First-principles data

formula  space group  system  functional  near-Fermi-level density of states (DOS, window half-width ≈ 0.2 eV) [states/eV per atom]
WMoC2  Imm2  (100) surface, 5.8 Å film  hybrid DFT (HSE06)  0.424
Co1 Si1 Zr1(001) surface  Pnma  10.6 Å thick  r2SCAN+SOC  0.811